Calculated properties

[EAM (force field)] AgAl3Ni2 [No. 156] (remark: doubtful: it relaxed to a cell whose proportions differ from the given one's by over 8%): B_0 = 104 GPa
[PET-OMat-S (machine-learned potential)] CoRh8 [No. 139]: E_f = 0.03 eV per atom
[DFT-r2SCAN] Co5IrMo2 [No. 38]: R(589 nm) = 67.81 %, RI at 193 nm = 0.957
[r²SCAN+D3(BJ)] ordered Hf0.75Zr0.25Se2 [No. 166]: E_f = -1.56 eV per atom
[DFT-r2SCAN] ordered Ba0.75Ca0.25O [No. 65]: B_0 = 82 GPa
[DFT-PBEsol] Co3AgCu2 [P3m1]: mean atomic volume = 11.9 Å^3/atom
[Hartree-Fock] O [No. 136]: magnetization M = 1.00 μ_B/atom
[DFT-r2SCAN] Cs4Pb4I3Cl9 [Pm]: a = 9.563 Å, b = 4.549 Å, lattice constant c = 17.20 Å, D_calc = 4.573 g/cm3, ⟨d_NN⟩ = 3.030 Å, lattice parameter β (conventional cell) = 91.70 deg
[MACE-MPA-0+D3(BJ) (machine-learned potential)] AlNa2NiO4 [No. 10], external pressure of 2 GPa (remark: not the ground state): mean atomic volume = 9.5 Å^3/atom
[GFN1-xTB (tight binding)] S2Se4Ti2W [No. 156] (remark: doubtful: it relaxed to a cell whose proportions differ from the given one's by over 8%): softest optical mode frequency at q = 0 (negative if unstable) = -26.83 cm⁻¹
[DFT-PBEsol] Ag5F4I [No. 87]: mean atomic volume = 16.7 Å^3/atom
[r²SCAN+SOC] CrIr6Ta [No. 123]: magnetization M = 0.21 μ_B/atom
[DFT-PBEsol] InSb3Sn2 [No. 8], same cell size and shape as AuSn2Sb3: density of electronic states g(E) within roughly 0.4 eV on either side of the Fermi level = 0.391 states/eV per atom
[MACE-MPA-0 (machine-learned potential)] Co2CuTi3 [No. 164] (remark: without LO-TO splitting): highest optical phonon frequency at Γ = 262 cm⁻¹
[DFT-r2SCAN] AlFe2Ti [No. 123], (100) biaxial strain, ε_∥ = -2.25%, ε_⊥ = 0 (remark: without LO-TO splitting): highest optical phonon frequency at Γ = 379 cm⁻¹
[TPSS] ordered MgSn0.5Si0.5N2 [No. 121], external pressure of 3 GPa: mean atomic volume = 12.0 Å^3/atom